First-principles data

crystal	case	functional	remark	result
splitting of Al(CH3)2Cl* into Al(CH3)Cl* and CH3* on the aluminum-terminated (110) face of Al3Ti already carrying 8.6 adsorbed bromine atoms per square nanometer	1.4 nm² cell	r²SCAN+rVV10//rev-vdW-DF2	the same calculation in rev-vdW-DF2 missed its lab check on clean surfaces' barriers; the surface itself rearranges; the layer rearranges into a lower form than its reference; the layer has a lower arrangement that the search missed; counts from the reactant's rearranged layer; the top may be too high, as its layer is in a higher form than the reactant's; may include a further rebuilding of the surface; a lower path, on which other bonds change too, may exist; only an estimate, as no saddle converged	activation barrier from the adsorbed reactant 4.20 eV
reaction Ru(tmm)(CO)3* → Ru(CO)3* + tmm* on Al-terminated RuAl(100) precovered with 16.1 H per nm²	1.61 nm² cell, tmm: trimethylenemethane	r²SCAN+rVV10//rev-vdW-DF2	the same calculation in rev-vdW-DF2 missed its lab check on clean surfaces' barriers; DFT didn't follow the whole path	activation barrier from the adsorbed reactant 0.70 eV; energy of the transition state relative to the gas-phase reactant -2.16 eV
reaction Hf(CH3O)(MeCp)2(CH3)(NH3)* → Hf(CH3O)(MeCp)2(NH3)* + CH3* on Hf/N-terminated HfN(100)	-	optB88-vdW//rev-vdW-DF2	the same calculation in rev-vdW-DF2 missed its lab check	activation barrier from the adsorbed reactant 1.34 eV
reaction CH3OH* → CH3* + OH* on Ru(0001) precovered with 1.3 dmbd per nm²	1.59 nm² cell, dmbd: 2,3-dimethylbutadiene	RPBE//rev-vdW-DF2	only an estimate, as no saddle converged	activation barrier from the adsorbed reactant 1.48 eV; reverse activation barrier from the separately adsorbed products 2.00 eV; energy of the transition state relative to the gas-phase reactant 1.50 eV